At the TASK level, CH$_4$N$_2$Te [Pnma] shows a calculated smallest valence-to-conduction band gap at the same k-point of 3.765 eV.

According to optB88-vdW, Pd$_2$GaPb$_3$ intermetallic [Fmm2] has a mean density of states in a window of roughly ±0.2 eV centred on E$_F$ of 0.415 states/eV per atom.